Calculated properties

When hexagonal FeNiP (P-62m, no. 189) is calculated with r²SCAN, the V/N is 10.9 Å^3/atom.
We ran r²SCAN on tetragonal Ni9ZnAs2 (I4/mmm, no. 139) and found that its E_form is -0.11 eV per atom.
When monoclinic AgCo3CrSe5 (Cm, no. 8) is calculated with r²SCAN, the net spin moment is 0.00 Bohr magnetons per atom.
When orthorhombic HfCrB4 (Cmmm, no. 65) is calculated with GGA-PBE, the largest atomic magnetic moment is 0.71 Bohr magnetons, the saturation magnetisation μ_0M_s is 0.00 T, the modulus of the electron spin polarization P(E_F) is 0.0 % and the magnetic energy difference ΔE = E_other − E_FM (lowest-energy other order) is -28 meV per magnetic atom.
We ran r²SCAN on rhombohedral Rb2AgC3 (R3m, no. 160) and found that its calculated bandgap energy is 3.06 eV.
When tetragonal Ba3FeOsO7 (I4mm, no. 107) is calculated with r²SCAN+U, the magnetic energy difference ΔE = E_other − E_FM (lowest-energy other order) is -159 meV per magnetic atom.
When cubic Sc4Pt7Ga6 (Im-3m, no. 229) is calculated with PBEsol, fully quasi-harmonic, the full-QHA α_V/3 at 300 K (PBEsol) is 10.9 ×10⁻⁶ K⁻¹.
When orthorhombic SrMgSnF6 (Cmc21, no. 36) is calculated with r²SCAN+rVV10, the net spin moment is 0.00 Bohr magnetons per atom.
When orthorhombic RbLuHfO4 (Pmmn, no. 59) is calculated with HSEsol, the V/N is 17.5 Å^3/atom.
When orthorhombic Ba2Mg3PtZn4 (Pmm2, no. 25) is calculated with r²SCAN, the E_form is -0.32 eV per atom.
When rhombohedral RaGe3 (R-3m, no. 166) is calculated with r²SCAN, the V/N is 28.0 Å^3/atom.
We ran r²SCAN on tetragonal RuRhPt (I4mm, no. 107) and found that its V/N is 14.2 Å^3/atom.